Computed values

When Br substituting for Se (site 3 of 4) in VSSe (space group P3m1) (25% Br) is calculated with LDA (VWN), the density of states within about 0.4 eV of the Fermi level is 0.632 states/eV per atom, the net spin moment of the cell is 0.000 μB and the largest spin moment on one atom is 0.000 μB.
We ran DFT (PBE) on a neutral Ge-on-Si antisite defect (next to 4 C) in Ge2SiC (space group P3m1, trigonal) (supercell size: 32 atoms) and found that its density of states within about 0.4 eV of the Fermi level is 0.189 states/eV per atom.
We ran r2SCAN+SOC on a Hf-for-Nb substitution in 211 MAX phase Nb2AlC (1 out of 16) and found that its density of states within about 0.4 eV of the Fermi level is 0.335 states/eV per atom.
We ran DFT (LDA) on a Sb-for-Ge substitution in ordered Hf0.5Ti0.5Ge0.5Si1.5 (space group C2, monoclinic) (Sb doping level: 25%) and found that its density of states within about 0.4 eV of the Fermi level is 0.321 states/eV per atom.
We ran DFT (PBE) on Pt3PdSi4 (space group Pmc21, orthorhombic) and found that its density of states within about 0.4 eV of the Fermi level is 0.260 states/eV per atom.
When Hf3VSe8 (space group C2/m, monoclinic) is calculated with optB88-vdW (remark: doubtful), the density of states within about 0.4 eV of the Fermi level is 0.448 states/eV per atom.
We ran rev-vdW-DF2 on a 2D sheet of Nb2CS2 and found that its density of states within about 0.4 eV of the Fermi level is 0.298 states/eV per atom.
When HfTa3Se5O3 (space group Pmm2) is calculated with DFT (PBE), the density of states within about 0.4 eV of the Fermi level is 0.287 states/eV per atom.
We ran DFT (PBEsol) on a neutral Ba monovacancy in BaIn4 (space group I4/mmm, tetragonal) (supercell size: 25 atoms) and found that its density of states within about 0.4 eV of the Fermi level is 0.331 states/eV per atom.
When Fe2VN3 (space group P3m1, trigonal) is calculated with DFT (PBEsol), the density of states within about 0.4 eV of the Fermi level is 0.710 states/eV per atom, the spin polarisation near the Fermi level is 11.09 % and the largest spin moment on one atom is 0.325 μB.
We ran DFT (r2SCAN) on a neutral Ti monovacancy in ordered Zr0.5Ti0.5Si (space group P21/m, monoclinic) (supercell size: 32 atoms) and found that its density of states within about 0.4 eV of the Fermi level is 0.414 states/eV per atom.
We ran TPSS on Hf3W3Sb2 (space group R32, rhombohedral) and found that its density of states within about 0.4 eV of the Fermi level is 0.553 states/eV per atom.
We ran DFT (LDA) on a neutral Fe interstitial in LaFeSi (space group P4/nmm) (24-atom cell) and found that its density of states within about 0.4 eV of the Fermi level is 0.892 states/eV per atom.
We ran DFT (PBEsol) on a Pd-for-Pt substitution in PtCuAl3 (space group P3m1, trigonal) (+2% biaxial strain in the (0001) plane, 1/9 doping) (remark: doubtful) and found that its density of states within about 0.4 eV of the Fermi level is 0.243 states/eV per atom.
When a W-for-Ta substitution in Ta3VZr4C4N4 (space group P3m1, trigonal) (1 out of 6) is calculated with DFT (r2SCAN), the density of states within about 0.4 eV of the Fermi level is 0.561 states/eV per atom.
We ran DFT (PBE) on a Fe-for-Ru substitution (next to 4 Ni, 6 Ru and 4 Ti) in Ti4Ru5Ni (space group P4/mmm, tetragonal) (Fe doping level: 5%) and found that its density of states within about 0.4 eV of the Fermi level is 0.712 states/eV per atom, its spin polarisation near the Fermi level is -18.61 %, its net spin moment of the cell is 7.392 μB and its largest spin moment on one atom is 2.416 μB.
When CaCuP (space group P63/mmc) is calculated with DFT (LDA), the density of states within about 0.4 eV of the Fermi level is 0.206 states/eV per atom.
When Nb substituting for Zr (site 2 of 3) in TiZr5N6 (space group P-6m2) (5% Nb) is calculated with DFT (r2SCAN), the density of states within about 0.4 eV of the Fermi level is 0.286 states/eV per atom.
We ran DFT (PBEsol) on A15 Nb3Al (space group Pm-3n) and found that its density of states within about 0.4 eV of the Fermi level is 1.268 states/eV per atom.
We ran DFT (PBE) on ordered Mo0.25W0.75GeSi (space group I4mm, tetragonal) and found that its density of states within about 0.4 eV of the Fermi level is 0.202 states/eV per atom.
When a Ga-for-In substitution in CuInSe2 (space group R3m, rhombohedral) (1 out of 7) is calculated with PBE+D3(BJ), the density of states within about 0.4 eV of the Fermi level is 0.149 states/eV per atom.
We ran DFT (PBEsol) on a Cu-for-Ni substitution (next to 4 Ga and 8 Ni) in Ni6GaSi (space group P4/mmm, tetragonal) (1 out of 24) (remark: doubtful) and found that its density of states within about 0.4 eV of the Fermi level is 0.667 states/eV per atom and its spin polarisation near the Fermi level is -10.54 %.
When a W-for-Ti substitution in cubic TiC (1 out of 16) is calculated with DFT (PBEsol), the density of states within about 0.4 eV of the Fermi level is 0.199 states/eV per atom.
We ran DFT (PBE) on Hf3Ru2 (space group P-3, trigonal) and found that its density of states within about 0.4 eV of the Fermi level is 0.835 states/eV per atom.